Computed values

Calculations on gallium incorporated on the silicon sublattice (site 6 of 6) in Si3C4 (#44) (16.7% Ga) with HSEsol yield an average DOS within approximately ±0.4 eV of the Fermi level of 0.100 states/eV per atom. With DFT-PBEsol, we obtain for CaYIrZn (#5) an average volume per atom of 22.2 A^3/atom. With AM05, we obtain for sodium incorporated on the strontium sublattice in SrY2O4 (#141) (1 in 4) a total magnetic moment per cell of 0.987 μB and a maximum local spin moment of 0.100 μB. Calculations on Bi substituting for Ge in Hf2GeSb (P63/mmc) (1 in 8) with r²SCAN+SOC yield an average DOS within approximately ±0.4 eV of the Fermi level of 0.435 states/eV per atom. With r²SCAN+rVV10, we obtain for antimony incorporated on the tungsten sublattice in TaWSe4 (#187) (1 in 4) an average DOS within approximately ±0.4 eV of the Fermi level of 0.440 states/eV per atom. With MS-PBEl, we obtain for phosphorus incorporated on the carbon sublattice (site 3 of 3) in Ta3Mo5C4N4 (#8) (1 in 8) (remark: doubtful: it includes the strain energy of another functional's geometry) an energy of substitution of 1.00 eV. Calculations on the (10-11) face of D019 Ti3Sn (#194) (6.9 Å film) with HISS yield a calculated band gap Eg of 0.00 eV. Calculations on Al2Te2Se (I41md) with DFT-PBEsol yield a ΔHf of -0.46 eV/atom. With DFT-HSE06, we obtain for BaSnSO2 (#123) a calculated band gap Eg of 0.00 eV. Calculations on HfTiBi (#62) with mTASK yield an average DOS within approximately ±0.4 eV of the Fermi level of 0.590 states/eV per atom. Calculations on MgZrPdAg (#216) with DFT-HSE06 yield a calculated band gap Eg of 0.00 eV. Calculations on InGaS3 (#169) with r²SCAN+rVV10 yield a ΔHf of -0.87 eV/atom. Calculations on a neutral Mg vacancy in MgPd2Ag (P4/mmm) (32-atom cell) with DFT-r2SCAN yield an average DOS within approximately ±0.4 eV of the Fermi level of 0.348 states/eV per atom. Calculations on Sn substituting for Al (site 2 of 8) in Zr3NbAl12 (P4mm) (1 in 24) with BEEF-vdW yield an average DOS within approximately ±0.4 eV of the Fermi level of 0.340 states/eV per atom. With DFT-PBEsol, we obtain for HfNbTi2C4 (Cm) an average DOS within approximately ±0.2 eV of the Fermi level of 0.244 states/eV per atom, a GH of 201.1 GPa, a Young's modulus (Voigt–Reuss–Hill average) of 484.5 GPa, a Poisson's ratio (Voigt–Reuss–Hill average) of 0.205, a longitudinal wave velocity of the polycrystalline aggregate of 8.232 km/s and a polycrystalline transverse sound velocity of 5.016 km/s. With DFT-PBEsol, we obtain for La2ScTiO6 (P21/c) an average DOS within approximately ±0.4 eV of the Fermi level of 0.361 states/eV per atom, a spin polarisation in the vicinity of the Fermi level of 49.87 %, a GH of 74.21 GPa, a Young's modulus (Voigt–Reuss–Hill average) of 194.9 GPa, a maximum local spin moment of 0.510 μB and a Poisson's ratio (Voigt–Reuss–Hill average) of 0.313. With DFT-r2SCAN, we obtain for neutral antisite aluminum on the lanthanum sublattice in La2CoAl8 (#123) (33-atom cell) an average DOS within approximately ±0.4 eV of the Fermi level of 0.377 states/eV per atom. With DFT-r2SCAN, we obtain for Sn substituting for Mg (next to 3 Ni and 5 Rh) in Mg4Rh3Ni (R-3m) (1 in 16) a length of lattice vector a of 4.351 Å, a lattice parameter c of 21.34 Å, a mean distance between the dopant and its 8 nearest neighbours of 2.646 Å and an atomic volume change ΔΩ/Ω0 of 0.645 %. With r²SCAN+rVV10, we obtain for the (11-20) surface of In4AlN2As3 (R3m) (3.9 Å film) an ionization energy of 5.38 eV. Calculations on Sc5CuSe5S3 (#8) with DFT-PBEsol yield an average volume per atom of 22.3 A^3/atom. Calculations on the neutral niobium vacancy (14-fold site) in Ta4Nb3V (#123) (32-atom cell) with r²SCAN+D3(BJ) yield an average DOS within approximately ±0.4 eV of the Fermi level of 1.315 states/eV per atom. With DFT-PBEsol, we obtain for RhPt2Zn (#139) a longitudinal wave velocity of the polycrystalline aggregate of 4.595 km/s, a polycrystalline transverse sound velocity of 2.176 km/s and a Debye temperature derived from elastic moduli of 300.9 K. Calculations on Y3Ga2SnGe (Cm) with PET-OMat-S (machine-learned potential) yield a bulk modulus B0 of 68 GPa. With DFT-HSE06, we obtain for the (11-20) face of Al2PAs (#166) (7.2 Å film) a calculated band gap Eg of 0.33 eV. With DFT-PBEsol, we obtain for Ca3PClIBr (#47) an average volume per atom of 28.7 A^3/atom. Calculations on HfNb2C3 (#164) with DFT-PBEsol (remark: without LO-TO splitting) yield a highest-frequency Γ mode without LO–TO splitting of 639 cm^-1. Calculations on the (010) surface of Co4Pt3Ni (Immm) (3.7 Å film) with DFT-r2SCAN yield a surface energy of 2.22 J m⁻². Calculations on a neutral native carbon interstitial in Ta2Nb4C3N3 (#164) (48-atom cell) with r²SCAN+SOC yield an average DOS within approximately ±0.4 eV of the Fermi level of 0.296 states/eV per atom. Calculations on MoVC2 (#164) with DFT-HSE06 yield an average DOS within approximately ±0.2 eV of the Fermi level of 0.557 states/eV per atom and a mean Fermi velocity ⟨vF⟩ of 4.003 10⁵ m/s. With DFT-r2SCAN, we obtain for the neutral platinum vacancy in CrMn2Pt (#123) (32-atom cell) an avg. 1NN radial relaxation around the defect (+ outward, − inward) of 0.021 Å and a maximum host-atom displacement Δr_max of 0.047 Å. With DFT-r2SCAN, we obtain for the (110) face of chalcopyrite AgInSe2 (#122) (6.4 Å film) an ionization energy of 5.90 eV. With DFT-HSE06, we obtain for a nanosheet of TiSn2Pt2Se10 a CBM depth below vacuum of 5.24 eV.